Calculated properties

| Formula | Space group | Method | Result | experimental value |
|---|---|---|---|---|
| uranium oxide telluride (UOTe) | P4/nmm, tetragonal | r²SCAN | shear modulus 43.6 GPa; Young's modulus 106 GPa; Poisson ratio 0.22; density 10.2 g/cm³; hydrostatic bulk modulus 44.2 GPa; universal anisotropy index 4.0 | density = 10.55 g/cm³ (tetragonal) |
| MnSn2O6 | P42/mnm, tetragonal | r2SCAN+U | field gradient Vzz (Mn) 0.91 ×10²¹ V/m²; field gradient's asymmetry (Mn) 0.64; quadrupole coupling size (Mn) 7.28 MHz; highest NQR line (Mn) 2.04 MHz; field gradient Vzz (Sn) 5.04 ×10²¹ V/m²; field gradient's asymmetry (Sn) 0.84 | - |
| K4EuGe2Se6 | C2, monoclinic | r2SCAN+rVV10 | calculated least direct gap 0.43 eV | - |
| NaInSiF6 | P312, trigonal | HSE | calculated least direct gap 5.46 eV; calculated band gap with spin-orbit coupling 5.27 eV | - |
| Zr5RuRh2 | Pbam, orthorhombic | r²SCAN | colour CIELAB (L*) 80; colour CIELAB (a*) 3; colour CIELAB (b*) 4; colour CIELAB (C*) 5 | - |
| Hf4AlC2Sb | P-6m2 | r²SCAN | interband ε2 (3 eV) 9.6; interband ε2 (5 eV) 9.7 | - |
| Pt2Cu2Au3 | P-1, triclinic | r²SCAN | reflectance (450 nm) 56 %; reflectance (550 nm) 60 %; reflectance (633 nm) 63 %; reflectance (650 nm) 64 % | - |
| AuScS2 | C2/m | HSE | calculated band gap 1.89 eV | - |
| Cs2CaRuH6 | P-3m1 | r²SCAN | volume 20.7 Å³ per atom | - |
| AcCrPoO6 | P-31c, trigonal | r2SCAN shifted to the HSE06 gap | refractive index at long wavelengths 2.30; electronic permittivity 5.27; refractive index at 589 nm 2.87; birefringence at long wavelengths 0.425; birefringence at 589 nm 1.098; onset of direct absorption at 1 per μm 2.20 eV | - |
| Cu4ZnGe | Cmcm, orthorhombic | r²SCAN | nearest neighbours (Cu–Cu) 2.46 Å; nearest neighbours (Cu–Zn) 2.48 Å; nearest neighbours (Cu–Ge) 2.50 Å | - |
| Na3Dy2BiTe6 | C2/m | r2SCAN+rVV10 shifted to the HSE06 gap | refractive index at 589 nm (perpendicular to the ab plane) 3.05; refractive index at 589 nm (along b) 3.39; refractive index at 589 nm (along a) 3.40 | - |